First-principles data

tetragonal CsN3 (101) (I4/mcm, tetragonal); r2SCAN+rVV10; surface energy: 0.30 J/m2
Cu3Au-type Zr3In (211); DFT (PBE); surface energy: 1.70 J/m2
CsNO2 (Cm), (11-1) surface; r2SCAN+rVV10; surface energy: 0.17 J/m2
tetragonal BaAl2Ge2 (103) (I4/mmm, tetragonal); DFT (r2SCAN); surface energy: 0.56 J/m2
orthorhombic BaSb2 (001) (Cmcm, orthorhombic); DFT (PBE) (remark: perhaps lowered by a distortion); surface energy: 0.31 J/m2
Hf2N2S (Immm), (011) surface; r2SCAN+rVV10; surface energy: 1.22 J/m2
hexagonal AlF3 (10-10) (P6/mmm, hexagonal), terminated at a different atomic plane; r2SCAN+rVV10 (remark: may be polar); surface energy: 2.78 J/m2
Ba(OH)2 (C2), (101) surface; r2SCAN+rVV10; surface energy: 0.22 J/m2
triclinic Ge2TeSeS2 (010) (P1, triclinic); r2SCAN+rVV10; surface energy: 0.50 J/m2
Heusler LuCu2In (331); DFT (r2SCAN); surface energy: 1.49 J/m2
cubic LaRh2In (331) (Fm-3m, cubic); DFT (PBE); surface energy: 0.94 J/m2
hexagonal BaAgP (10-13) (P63/mmc, hexagonal); DFT (r2SCAN); surface energy: 0.73 J/m2
cubic La3InB (100) (Pm-3m, cubic); DFT (PBE); surface energy: 0.67 J/m2
hexagonal CaTh2Cu3Si3 (0001) (P-6m2, hexagonal), terminated at a different atomic plane; DFT (r2SCAN); surface energy: 1.19 J/m2
tetragonal Y2Rh (110) (I4/mcm, tetragonal); DFT (PBE); surface energy: 1.05 J/m2
tetragonal ThCoSi (110) (I41md, tetragonal); r2SCAN+rVV10; surface energy: 1.73 J/m2
orthorhombic Mg3PdPt4 (201) (Pbam, orthorhombic); DFT (r2SCAN); surface energy: 1.46 J/m2
LiBaPd (P63/mmc), (11-20) surface; DFT (r2SCAN); surface energy: 0.41 J/m2
LiBaRh4 (P-6m2), (11-20) surface; DFT (r2SCAN); surface energy: 1.07 J/m2
MgCuAs (F-43m), (110) surface; DFT (r2SCAN); surface energy: 0.90 J/m2
orthorhombic Ba2Pd2In (001) (Immm, orthorhombic); DFT (r2SCAN); surface energy: 0.49 J/m2
Hf2NiPt5 (P-62m), (10-10) surface, no spin; DFT (r2SCAN); surface energy: 2.25 J/m2
trigonal Y2Ge3Cl12 (01-12) (P-3, trigonal); r2SCAN+D4; surface energy: 0.17 J/m2
hexagonal Hf4NS (0001) (P63/mmc, hexagonal); DFT (r2SCAN); surface energy: 1.63 J/m2
rhombohedral Hf2IrAl3 (02-21) (R-3m, rhombohedral); DFT (r2SCAN); surface energy: 1.96 J/m2
YAuTl (F-43m), (100) surface; DFT (r2SCAN); surface energy: 0.98 J/m2
orthorhombic Ca2LaPtGe2 (101) (Pnma, orthorhombic); DFT (r2SCAN); surface energy: 0.58 J/m2
tetragonal TiRh2Cu (111) (P4/mmm, tetragonal); DFT (r2SCAN); surface energy: 2.17 J/m2
orthorhombic Ba2La7In3N3 (010) (Cmmm, orthorhombic), terminated at a different atomic plane; DFT (PBE); surface energy: 0.63 J/m2
MgAu8 (P-31m), (0001) surface; DFT (r2SCAN); surface energy: 0.89 J/m2
TaRuH (Pmma), (001) surface, another cut; r2SCAN+rVV10; surface energy: 1.86 J/m2
rhombohedral Hg2Zr3Te8 (0001) (R-3m, rhombohedral); r2SCAN+rVV10; surface energy: 0.15 J/m2